Computed values

PBEsol gives H on the As site in c-boron monoarsenide (neutral, H relaxed off-center) (remark: from a small supercell, whose images affect the defect strongly) a d(H–B) for the nearest B atom among the neighbours of H and of its original site of 1.19 Å, a H–B stretching force constant for the nearest B among the neighbors of H and of its initial site of 21.4 eV/Å², an interatomic distance from H to each of its 3 nearest As among the neighbours of H and of its original site of 2.66 Å, a H–As stretching force constant for the 3 nearest As atoms among the neighbors of H and of its initial site of 1.0 eV/Å², an interatomic distance from H to each of its 2nd to 4th nearest B among the neighbours of H and of its original site of 2.68 Å and a H–B stretching force constant for the 2nd to 4th nearest B among the neighbors of H and of its initial site of 0.3 eV/Å².